At the LDA level, Mo3LaLiO8 (space group P3m1, no. 156) shows a net moment of 0.00 μB per atom.
According to r2SCAN, Li7Si2 (space group P6/mmm, no. 191) has a net moment of 0.00 μB per atom.
At the r²SCAN+rVV10 level, Tl3Cu2Te6 (space group I4/mmm) shows a net moment of 0.00 μB per atom.
At the r2SCAN level, NaCN2H (space group Pbcm, no. 57) shows a net moment of 0.00 μB per atom.
According to PBEsol, SnAlCu3 (space group P-6m2, no. 187) has a net moment of 0.00 μB per atom.
According to r2SCAN, Ni3InSnSe2 (space group R-3m) has a net moment of 0.00 μB per atom.
According to r2SCAN, NiYbN (space group P42/mmc, no. 131) (remark: the magnetic order is undecided) has a net moment of 0.00 μB per atom.
At the LDA level, Y2CuAl3 (space group P3m1) shows a net moment of 0.00 μB per atom.
At the r²SCAN+D4 level, HfTi2S6 (space group C2/m) shows a net moment of 0.00 μB per atom.
According to HSE06, FeLiO2 (space group Fd-3m, no. 227) has a net moment of 1.25 μB per atom.
At the r²SCAN+rVV10 level, AlCa2LiC2 (space group Ibam, no. 72) shows a net moment of 0.00 μB per atom.
At the r2SCAN level, AlPdLi3 (space group R3m, no. 160) shows a net moment of 0.00 μB per atom.
At the r2SCAN level, CoCr2N3 (space group P3m1) shows a net moment of 0.00 μB per atom.
According to r2SCAN, BaInSn (space group P-6m2) has a net moment of 0.00 μB per atom.
According to r²SCAN+rVV10, WO3 (space group R3c, no. 161) has a net moment of 0.00 μB per atom.
According to HSE06, TiCu4Te4 (space group P-43m, no. 215) has a net moment of 0.00 μB per atom.